Simulation summary

hybrid DFT (HSE06) run on B2 C1 Ga3 Ni9 (space group P3̄m1) (remark: doubtful: the cell and its end members may not have kept one structure) finished: energy of mixing ΔE_mix (reference states: Ni₃GaC and Ni₃GaB, both in space group Pm3̄m) = 4.144 meV/atom